First-principles data

| crystal | symmetry | method | remark | electron band mass [m0] |
|---|---|---|---|---|
| La2FeCoO6 | R-3 | r2SCAN+rVV10 | doubtful | 1.04 |
| CsRb2TlCl6 | R3 | WC | - | 1.12 |
| LiScI4 | P2/m | optB88-vdW | doubtful | 1.01 |
| GaSc2AlN4 | Pmmm | TASK | - | 0.33 |
| YAuTe2 | R-3m | mBJ | doubtful | 0.33 |
| LuScCF2 | C2/m | r2SCAN+D3(BJ) | doubtful | 0.63 |
| Cd2SnSiN4 | I-4 | DFT-r2SCAN | - | 0.16 |
| KCuF2 | R-3m | mBEEF | - | 1.15 |
| Ba4TeSe3 | R-3m | TASK | - | 0.43 |
| K2CaCd2Te4 | C2/m | SOGGA11 | - | 0.33 |
| In2SiO5 | Cmcm | DFT-PBEsol | - | 0.26 |
| CsRbThPbS4 | P2/m | r2SCAN+SOC | - | 0.76 |
| CuAgSe4O10 | P-1 | r2SCAN+D4 | doubtful | 1.32 |
| Y2SiGeO7 | P21/m | DFT-r2SCAN | - | 0.52 |
| Bi3SbTe4I4 | P3m1 | r2SCAN+D3(BJ) | - | 0.36 |
| SrAl2Bi2 | P63/mmc | TASK | - | 0.06 |
| Li2MgCl2Br2 | Cmmm | DFT-r2SCAN | - | 0.35 |
| InPO4 | F-43m | DFT (LDA) | - | 0.52 |
| Zn4AlGa3O10 | Fmm2 | r2SCAN+rVV10 | - | 0.25 |
| LiTaOsGe | F-43m | DFT-r2SCAN | - | 0.37 |
| Na4Ag2PSb | Amm2 | DFT (LDA) | doubtful | 0.27 |
| Cd4SnSiO8 | P2/m | LAK | - | 0.22 |
| LiZrPdIn | F-43m | DFT-PBEsol | - | 0.90 |
| AcScTeO6 | P312 | revTPSS | - | 0.51 |